CoNi₃S₄ (P4̄3m, No. 215) by BEEF-vdW => E_f -0.37 eV atom⁻¹
NaGaSnS₄ (I4̄, No. 82) by mBEEF => atomic volume 26.6 Å3/atom